Computed values

Formula	System	Functional	Remark	Result
TiN(111) with a complete layer of O on the next layer's N sites and H on every third O, carrying the product of O-H* + MoO2Br2 → O-MoO2Br* + HBr	reaction MoO2Br* + H2 → MoHOBr(OH)*, A = 0.93 nm² per cell	optB88-vdW//r2SCAN+rVV10	not checked against measurements; a higher saddle may lie on the way; other bonds change too; the reference surface relaxed to a lower form	transition-state energy relative to the adsorbed state 1.42 eV; transition-state energy referenced to the reactants at infinite separation 1.33 eV
methylated amorphous SiO2 with 2.8 Si-CH3/nm² and 1.4 OH/nm² (model of SiOCH)	reaction [C2H3O2]* + CoCp(CO)2 → [C2H3O2]Co(C5H5)(CO)* + CO (CoCp(CO)2 = dicarbonyl(cyclopentadienyl)cobalt) at a full inhibitor layer of acetic acid (bound by AcOH + OH* → C2H3O2* + H2O; 0.7 per nm²), 10 Pa gas pressure, 1.45 nm² cell	transition-state theory on rev-vdW-DF2//r2SCAN+rVV10	not checked against measurements; one patch of a glass that a learned potential made; the slab may have a lower form; with estimated vibrations	log10 of the surface reaction rate constant relative to the adsorbed state, k in s⁻¹, T = 250 °C -8.4